Computed values

## 4H-SiC, carbon–carbon defect pair (Cᵢ–Cᵢ), minimum-energy configuration at every charge state
hybrid DFT (HSE06) results
remark: not checked against measurements
defect relaxation volume for q = 0: 21.4 Å^3
rate of change of formation energy with (001) in-plane biaxial tensile strain at charge 0: -783 meV/%
strain sensitivity of the defect formation energy under [100] uniaxial tensile stress, signed minimum over orientations (q = 0): -451 meV/%
maximum ∂E_form/∂ε over orientations, uniaxial tension along [100] with lateral relaxation, charge state 0: -27 meV/%